Computed values

LiScSTe [Cc]; vdW-DF3-opt1 (remark: doubtful); directionally averaged hole effective mass (harmonic mean): 2.541 m₀
SnHf2SiO8 [Immm]; GGA-PBEsol; directionally averaged hole effective mass (harmonic mean): 1.619 m₀; Voigt–Reuss–Hill shear modulus: 99.87 GPa; E_VRH: 260.4 GPa; Poisson's ratio (Voigt–Reuss–Hill average): 0.304; polycrystalline longitudinal sound velocity: 6.736 km/s
CsK2AsO4 [I-42m]; GGA-PBEsol (remark: doubtful); directionally averaged hole effective mass (harmonic mean): 3.326 m₀
LiIrS2 [P-3m1]; GGA-PBEsol; directionally averaged hole effective mass (harmonic mean): 0.723 m₀; Voigt–Reuss–Hill shear modulus: 45.59 GPa; E_VRH: 115.0 GPa; elastic modulus C11: 206.7 GPa; elastic modulus C12: 68.82 GPa
MgGa2SnN4 [I-42m]; r²SCAN; directionally averaged hole effective mass (harmonic mean): 0.420 m₀; Voigt–Reuss–Hill shear modulus: 83.62 GPa; E_VRH: 214.2 GPa; elastic modulus C11: 219.0 GPa; elastic modulus C12: 132.6 GPa
pentalithium gallate (Li5GaO4) [P2/m]; LDA (remark: doubtful); directionally averaged hole effective mass (harmonic mean): 1.397 m₀
MgAgAsO4 [Cmcm]; r²SCAN+D3(BJ)-ATM (remark: doubtful); directionally averaged hole effective mass (harmonic mean): 2.387 m₀
Pb5Hg2S6Se [Imm2]; GGA-PBEsol; directionally averaged hole effective mass (harmonic mean): 0.828 m₀
CsHg2GaSe4 [I222]; r²SCAN; directionally averaged hole effective mass (harmonic mean): 1.523 m₀
MgGeZn2SO3 [Pmm2]; r²SCAN+rVV10 (remark: doubtful); directionally averaged hole effective mass (harmonic mean): 3.712 m₀
MgAg2SiTe4 [I-42m]; r²SCAN; directionally averaged hole effective mass (harmonic mean): 0.286 m₀
Sb2S2Te [R3m]; rev-vdW-DF2; directionally averaged hole effective mass (harmonic mean): 0.246 m₀
LiYNiSi [F-43m]; AM05; directionally averaged hole effective mass (harmonic mean): 0.396 m₀; elastic modulus C11: 190.5 GPa; elastic modulus C12: 68.19 GPa
Mg3Mn2HgSe6 [P3m1]; GGA-PBEsol (remark: not the ground state); directionally averaged hole effective mass (harmonic mean): 0.479 m₀
Ag2HgBr2I2 [P1]; GGA-PBEsol; directionally averaged hole effective mass (harmonic mean): 0.469 m₀; Voigt–Reuss–Hill shear modulus: 5.09 GPa; E_VRH: 13.62 GPa; Poisson's ratio (Voigt–Reuss–Hill average): 0.339; polycrystalline longitudinal sound velocity: 1.878 km/s
Cd3InGa2Sb3S3 [Cm]; HISS+SOC; directionally averaged hole effective mass (harmonic mean): 0.142 m₀; excess enthalpy over a mechanical mixture of R3m CdGaSbS and R3m CdInSbS: -0.788 meV/atom
SnZnS2 [R3m]; EV93; directionally averaged hole effective mass (harmonic mean): 0.648 m₀
Pb2GeS2Se [I4/mmm]; r²SCAN; directionally averaged hole effective mass (harmonic mean): 0.152 m₀
SrMg2PAs [P3m1]; GGA-PBEsol; directionally averaged hole effective mass (harmonic mean): 0.287 m₀; Voigt–Reuss–Hill shear modulus: 39.91 GPa; E_VRH: 96.13 GPa; elastic modulus C11: 107.8 GPa; elastic modulus C12: 33.07 GPa
Ag2AlBSe4 [I-4]; TASK (remark: doubtful); directionally averaged hole effective mass (harmonic mean): 0.814 m₀
In2GaAl3Se3S3 [P31m]; r²SCAN+D3(BJ); directionally averaged hole effective mass (harmonic mean): 0.503 m₀; ω_max(Γ) of the simulation cell: 406.9 cm-1; excess enthalpy over a mechanical mixture of P3m1 GaAlSeS and P3m1 InAlSeS: 2.762 meV/atom
KLuIn2Br6 [R3]; GGA-PBEsol; directionally averaged hole effective mass (harmonic mean): 1.476 m₀; Voigt–Reuss–Hill shear modulus: 3.06 GPa; E_VRH: 8.52 GPa; elastic modulus C11: 22.82 GPa; elastic modulus C12: 18.61 GPa
AuGaSe2 [P4_2/m]; TPSS; directionally averaged hole effective mass (harmonic mean): 1.542 m₀
CaSnTeO6 [P312]; GGA-PBEsol; directionally averaged hole effective mass (harmonic mean): 3.452 m₀; Voigt–Reuss–Hill shear modulus: 50.88 GPa; E_VRH: 130.8 GPa; elastic modulus C11: 235.6 GPa; elastic modulus C12: 111.9 GPa